Simulation summary

Crystal; System; Theory; Remark; Result
(101) face of α-cristobalite (SiO₂) bearing 4.9 single silanols (≡Si–OH) per square nanometre; "reaction O-InMe2* + O → O-InMe(CH2)* + OH (hydrogen abstraction by a radical; following O-H* + InMe3 → O-InMe2* + CH4; the grafted In is bonded to one O and one OH of the surface), calculated in a cell of 1.63 square nanometers"; HSE06-D3(BJ)//r2SCAN+rVV10; -; "calculated electronic gap of the thin slab model with its surface states prior to the reaction step 5.89 eV; pre-reaction HOMO level of the slab relative to E_vac -7.14 eV; lowest unoccupied orbital energy of the unreacted slab on the vacuum scale -1.25 eV; calculated E_gap (thin slab, incl. surface states, TS) 2.79 eV; calculated final-state band gap Eg of the thin slab (with surface states, without any gas-phase product) 3.78 eV; post-reaction HOMO level of the slab relative to E_vac (any gaseous by-product removed) -7.01 eV"
4H-SiC; Mg–H defect pair (Mg_Si–Hᵢ), 4H polytype, charge 0, spin 1/2, on the quasi-cubic site of Si, about C1 symmetry, nucleus: Si with 4 C at 1.85 to 1.89 Å, 1.85 Å from the atom with the most spin, the higher in isotropic coupling's size of 2 such; HSE; the isotropic part lacks core polarization; "weakest principal silicon-29 hyperfine coupling 28.5 MHz; ²⁹Si A-tensor principal component of second-largest magnitude 31.9 MHz; ²⁹Si principal hyperfine coupling constant of largest magnitude 33.2 MHz"